Calculated properties

formula & symmetry & method & result & observed \\
\hline
BaPbO2 & Pmn21 & rev-vdW-DF2 & density 7.94 g/cm³; energy above competing phases 74 meV/atom & - \\
NaCd2 & Fd-3m & DFT (r2SCAN) & density 5.60 g/cm³; cohesive energy 1.20 eV/atom; states at Fermi level 0.26 per eV per atom & - \\
PtBr2 & C2/c & r²SCAN+rVV10 & density 7.24 g/cm³; cohesive energy 3.26 eV/atom & PtBr2 (phase not stated): density = 6.65 g/cm³ (298 K), cohesive energy = 2.96 eV per atom (heats of formation) \\
Na3CrO4 & I-42m & r²SCAN+U & density 2.83 g/cm³; energy above competing phases 27 meV/atom & - \\
Li3AuS2 & Ibam & DFT (r2SCAN) & density 4.56 g/cm³; energy above competing phases -6 meV/atom; cohesive energy 3.52 eV/atom & - \\
LiZrRhIn & F-43m & DFT (r2SCAN) & density 7.71 g/cm³; energy above competing phases 31 meV/atom; cohesive energy 4.38 eV/atom; states at Fermi level 1.03 per eV per atom & - \\
Ba3In2P4 & C2/c & DFT (r2SCAN) & density 4.65 g/cm³; energy above competing phases -27 meV/atom; cohesive energy 3.74 eV/atom & - \\
RbTlBi2O4 & P1 & DFT (r2SCAN) & density 7.56 g/cm³; cohesive energy 3.59 eV/atom & - \\